Computed values

compound	system	theory	remark	attacked-S Bader charge [e]	Bader charge of the leaving sulfur [e]
amorphous GeS2 network	reaction S-S + CH3OH → S-OCH3 + H-S of one molecule with one S-S bond, at one 2.05 Å bond picked as typical, with the attacked S bonded to 1 S and 1 Ge, and the leaving S to 1 S and 1 Ge at an angle of 93° to the bond, before the molecule comes	r²SCAN+rVV10	a learned potential made the glass	-0.31	-0.32